Calculated properties

According to rVV10, SnPbSi2Te6 (P312) (remark: doubtful: the cell and its end members may not have kept one structure) has a mixing enthalpy with respect to P3̄1m SnSiTe₃ and P3̄1m PbSiTe₃ of -3.757 meV/atom.